Q: What does r²SCAN give for Na2Ga2SeTe3 (C2)?
A: The direction-averaged hole mass m_h (harmonic mean) is 0.456 mₑ.

Task: estimate the MGGAC result for MgGa2SiSb4 (I-42m).
Answer: direction-averaged hole mass m_h (harmonic mean) 0.212 mₑ

Task: estimate the r²SCAN result for FrCsRhF5 (Pmmm) (remark: doubtful).
Answer: direction-averaged hole mass m_h (harmonic mean) 7.247 mₑ

Q: What does PBEsol give for Sc4S3O5 (Cm) (remark: doubtful)?
A: The direction-averaged hole mass m_h (harmonic mean) is 0.892 mₑ.